Calculated properties

With PBE+D3(BJ), we obtain for AsBGaN [P-6m2, No. 187] (under uniaxial strain of +1% in the [11-20] direction) an energy relative to the unstrained cell of 1.614 meV/atom and a uniaxial stress, positive in tension of 3.255 GPa.

Calculations on C3Si2 [I-4m2, No. 119] (+2.4% strain along [001], no Poisson relaxation) with CHGNet 0.3.0 (machine-learned potential) yield an energy relative to the unstrained cell of 4.890 meV/atom and a uniaxial stress, positive in tension of 7.274 GPa.

With r2SCAN, we obtain for ordered SrHf0.5Ti0.5O3 [Amm2, No. 38] (biaxially strained by +1.5% in the (001) plane) an energy relative to the unstrained cell of 5.859 meV/atom and a mean in-plane stress, positive in tension of 4.911 GPa.

With PBE, we obtain for Sn2HgSeTe2 [P-3m1] (-1.5% biaxial strain in the (0001) plane, other dimensions held) (remark: doubtful) an energy relative to the unstrained cell of 4.680 meV/atom.

With r2SCAN, we obtain for CdMg4O6Zn [Pm, No. 6] (+1% (001) biaxial strain, out-of-plane dimension fixed) an energy relative to the unstrained cell of 2.361 meV/atom and a mean in-plane stress, positive in tension of 3.779 GPa.

With MACE-MPA-0 (machine-learned potential), we obtain for Fe2Ni2Pt [Cm, No. 8] (biaxially strained by -1.5% in the (001) plane) an energy relative to the unstrained cell of 3.762 meV/atom and a mean in-plane stress, positive in tension of -3.365 GPa.

Calculations on lutetium orthoniobate [P2/c, No. 13] (biaxially strained by +1.5% in the (001) plane) with MACE-MPA-0+D3(BJ) (machine-learned potential) yield an energy relative to the unstrained cell of 4.378 meV/atom and a mean in-plane stress, positive in tension of 3.795 GPa.

With MACE-MPA-0 (machine-learned potential), we obtain for Ir3O8Ru [R-3, No. 148] (+3% (11-20) biaxial strain, out-of-plane dimension fixed) an energy relative to the unstrained cell of 31.93 meV/atom and a mean in-plane stress, positive in tension of 15.62 GPa.

Calculations on germanium oxide [C2221, No. 20] (biaxially strained by +1% in the (001) plane) with PBEsol yield an energy relative to the unstrained cell of 0.275 meV/atom and a mean in-plane stress, positive in tension of 0.600 GPa.

With PBE, we obtain for rutile TiO2 [P42/mnm] (+0.75% biaxial strain in the (100) plane) an energy relative to the unstrained cell of 1.209 meV/atom and a mean in-plane stress, positive in tension of 2.401 GPa.

With r2SCAN, we obtain for ZnAl2O4 spinel [Fd-3m] (+2.4% biaxial strain in the (001) plane) an energy relative to the unstrained cell of 9.363 meV/atom and a mean in-plane stress, positive in tension of 6.618 GPa.

Calculations on Ca3FeN3 [P63/m, No. 176] (biaxially strained by +0.5% in the (0001) plane) with SevenNet-0 (machine-learned potential) yield an energy relative to the unstrained cell of 0.326 meV/atom and a mean in-plane stress, positive in tension of 0.613 GPa.

With SevenNet-l3i5+D3(BJ) (machine-learned potential), we obtain for WMoS3Se [P3m1] (-0.5% biaxial strain in the (0001) plane) an energy relative to the unstrained cell of 0.713 meV/atom and a mean in-plane stress, positive in tension of -1.280 GPa.

With PET-OMat-S (machine-learned potential), we obtain for antifluorite disodium selenide (biaxially strained by +1% in the (110) plane) an energy relative to the unstrained cell of 0.817 meV/atom and a mean in-plane stress, positive in tension of 0.486 GPa.

With LDA, we obtain for ordered Zr0.5Ti0.5O2 [P21, No. 4] (+3% strain along [010], no Poisson relaxation) an energy relative to the unstrained cell of 11.29 meV/atom and a uniaxial stress, positive in tension of 11.81 GPa.

With HSE06+D3(BJ)-ATM, we obtain for Hg2Nb2O7 [Fd-3m, No. 227] (biaxially strained by +0.5% in the (001) plane) (remark: doubtful: it includes the strain energy of another functional's geometry) an energy relative to the unstrained cell of 1.873 meV/atom.